- the reaction Al(N(CH3)2)(CH3)2* → Al(N(CH3)2)(CH3)* + CH3* on Mo(111): RPBE//rev-vdW-DF2 (remark: the saddle has no imaginary mode on a rigid slab) activation barrier relative to the adsorbed reactant 0.50 eV, apparent activation energy relative to the gas-phase reactant -1.51 eV
- reaction Ti(CH3CH(CH3)O)* → Ti(CH3C(CH3)O)* + H* on Al-terminated Al3Ti(110): optB88-vdW//rev-vdW-DF2 (remark: the same calculation in rev-vdW-DF2 missed its lab check; the barrier may be too low, as DFT didn't follow the whole path) activation barrier relative to the adsorbed reactant 0.87 eV
- dissociation of adsorbed cyclo[C(CH$_2$CH$_3$)CH$_2$CH$_2$CH$_2$CHCH] into cyclo[C(CH$_2$CH$_3$)CH$_2$CH$_2$CHCHCH]* and H* on Ru(0001): rev-vdW-DF2 (remark: this method missed its lab check) activation barrier relative to the adsorbed reactant 0.56 eV
- HCN* dissociation to CN* + H* at the (110) surface of tungsten: optB88-vdW//rev-vdW-DF2 (remark: the same calculation in rev-vdW-DF2 missed its lab check) activation barrier relative to the adsorbed reactant 1.22 eV, apparent activation energy relative to the gas-phase reactant -2.22 eV
- elementary step SiCl$_2$F* → SiClF* + Cl* at the Ni/Si-terminated (111) surface of NiSi: r2SCAN+rVV10//rev-vdW-DF2 (remark: the same calculation in rev-vdW-DF2 missed its lab check) activation barrier relative to the adsorbed reactant 0.23 eV
- the reaction SiHF3* → SiF3* + H* on Mo/Si-terminated tetragonal MoSi2(110): optB88-vdW//rev-vdW-DF2 (remark: the same calculation in rev-vdW-DF2 missed its lab check; it probably has a faster way to split; DFT didn't follow the whole path; an earlier saddle may be higher) activation barrier relative to the adsorbed reactant 0.92 eV, apparent activation energy relative to the gas-phase reactant -0.14 eV
- RhO(CH$_2$CHCH$_2$)* dissociation to Rh(CH$_2$CHCH$_2$)* + O* at the (211) surface of rhodium: optB88-vdW//rev-vdW-DF2 (remark: the same calculation in rev-vdW-DF2 missed its lab check) activation barrier relative to the adsorbed reactant 0.37 eV
- CH$_3$C(CH)CH$_3$(ads) → CH$_3$C(C)CH$_3$(ads) + H(ads) on Al-terminated γ-TiAl(110): r2SCAN+rVV10//rev-vdW-DF2 (remark: the same calculation in rev-vdW-DF2 missed its lab check; the slab's lower magnetic state isn't used) activation barrier relative to the adsorbed reactant 0.39 eV
- SiCl$_3$OCH(CH$_2$N(CH$_3$)$_2$)(CH$_3$)_ad → dmap_ad + SiCl$_3$_ad at the (111) surface of NiSi$_2$ (Si-terminated), dmap: 1-dimethylamino-2-propoxide: rev-vdW-DF2 (remark: this method missed its lab check; a lower path, on which other bonds change too, may exist; only an estimate, as no saddle converged) activation barrier relative to the adsorbed reactant 1.46 eV, apparent activation energy relative to the gas-phase reactant 0.31 eV
- elementary step *SiHOC(CH$_3$)(CHC(CH$_3$)(O)) → *SiOC(CH$_3$)(CHC(CH$_3$)(O)) + *H on the Si termination of IrSi(011) (cell axes b < a < c): optB88-vdW//rev-vdW-DF2 (remark: the same calculation in rev-vdW-DF2 missed its lab check) activation barrier relative to the adsorbed reactant 0.83 eV
- surface reaction Al(Me-amd)(CH$_3$)(ads) → Al(Me-amd)(ads) + CH$_3$(ads) on CoAl(110) (Al/Co termination), Me-amd: N,N'-dimethylacetamidinate: RPBE//rev-vdW-DF2 (remark: the top lies below the separated reactants or products) activation barrier relative to the adsorbed reactant -0.13 eV
- reaction CH3C(CH2)CH2* → tmm* + H* on Al-terminated θ-CuAl2(001), tmm: trimethylenemethane: r2SCAN+rVV10//rev-vdW-DF2 (remark: the same calculation in rev-vdW-DF2 missed its lab check) activation barrier relative to the adsorbed reactant 1.14 eV
- carbon-depositing step CNH$_2$* → NH$_2$* + C* on silicon-terminated Mo$_3$Si(110): optB88-vdW//rev-vdW-DF2 (remark: the same calculation in rev-vdW-DF2 missed its lab check) activation barrier relative to the adsorbed reactant 1.23 eV
- reaction Co(iPr-dad)* → Co(CH3CH(CH3)NCHCNCH(CH3)CH3)* + H* on Si-terminated CoSi2(111), iPr-dad: 1,4-diisopropyl-1,4-diazabutadiene: RPBE//rev-vdW-DF2 (remark: the barrier may be too low, as DFT didn't follow the whole path) activation barrier relative to the adsorbed reactant 0.99 eV
- elementary step SiH$_2$I* → SiH$_2$* + I* at the Co/Si-terminated (100) surface of CoSi: r2SCAN+rVV10//rev-vdW-DF2 (remark: the same calculation in rev-vdW-DF2 missed its lab check; the saddle has no imaginary mode on a rigid slab; the slab's lower magnetic state isn't used) activation barrier relative to the adsorbed reactant 0.17 eV
- reaction cyclo[C(C)CCHCHCH]* → cyclo[CCCHCHCH]* + C* on Al/Ni-terminated NiAl(110): optB88-vdW//rev-vdW-DF2 (remark: the same calculation in rev-vdW-DF2 missed its lab check) activation barrier relative to the adsorbed reactant 0.91 eV